HSEsol gives In₂Au₃Pd₃Ni in Cm a density of states within about 0.4 eV of the Fermi energy of 0.283 states/eV per atom and a formation energy referenced to the C2/m phases of Pd₄Au₃In₂ and Ni₄Au₃In₂ of 16.21 meV atom⁻¹.
HLE17 predicts that a free-standing 2D crystal of CrSeI in Pmmn (3 layers) (remark: doubtful) has a vacuum work function of 7.2 eV.